Simulation summary

Task: estimate the HSE06 hybrid DFT result for a substitutionally disordered alloy of (La₀.₇₅Dy₀.₂₅)₂O₃ (Ia3̄, No. 206) (remark: 4f levels left out).
Answer: calculated VBM–CBM gap 4.96 eV

Q: What does HSE06 hybrid DFT give for the hafnium–vacancy complex (Hf_Si–V_Si) in β-Si₃N₄ (P6₃/m, No. 176) (remark: the host may rearrange around Hf_Si–v_Si(-2); Hf_Si–v_Si can rearrange into a lower defect; v_Si can rearrange into a lower defect)?
A: The pair binding energy for (Hf_Si-V_Si)²⁻ from Hf_Si⁰ + V_Si²⁻ (isolated defects minus complex) is 1.54 eV.